DFT results

amorphous InGaZnO4 with 6.9 OH per nm², band of the O-H stretch of weakly hydrogen-bonded OH bonded to Ga and In (one mode per cell) at the reacting site after the step O-H* + O-SiMe2(NMe2)* → (O)2SiMe2* + HNMe2 (earlier: SiMe2(NMe2)2 binds at O-H and loses NMe2 as HNMe2), 1.2 nm² cell by rev-vdW-DF2 (remark: one small patch, and a learned potential made the glass; the product may have lower forms) -> average bond length for the stretching mode 0.979 angstrom
OH-terminated amorphous SiO2 (4.1 OH nm⁻²), band of the C-C stretch of CH3 bonded to C (mixed with the N-C stretch of CH2 bonded to C and N; the lower in wavenumber of 2 such; one mode per cell) at the reacting site before the step O-H* + (O)2Hf(NEtMe)2* → (O)3Hf(NEtMe)* + HNEtMe (earlier: Hf(NEtMe)4 binds at O-H and loses NEtMe as HNEtMe, then the grafted group loses NEtMe as HNEtMe to another O-H), 1.5 nm² per periodic cell by rev-vdW-DF2 (remark: one small patch, and a learned potential made the glass) -> average bond length for the stretching mode 1.530 angstrom
β-Si3N4(0001) with 6.0 NH2/nm² and 6.0 NH/nm², band of the antisymmetric Si-N stretch of NH bonded to two Si (2 modes per cell) at the reacting site before the step N-H* + MoF6 → N-MoF5* + HF, 1.5 nm² per periodic cell by rev-vdW-DF2 (remark: other bonds also changed, which the equation doesn't show) -> average bond length for the stretching mode 1.718 angstrom
a-HfO2 with an areal F density of 6.7 atoms nm⁻², band of the antisymmetric Hf-O stretch of O bonded to three Hf (mixed with the Hf-F stretch of F bonded to Hf; one mode per cell), 1.2 nm² per periodic cell by r2SCAN+rVV10 (remark: one small patch, and a learned potential made the glass) -> average bond length for the stretching mode 2.011 angstrom, Cartesian harmonic force constant k coupling the two atoms along their bond 14.3 eV/Å², fraction of the band's vibrational character from the assigned motion 62 %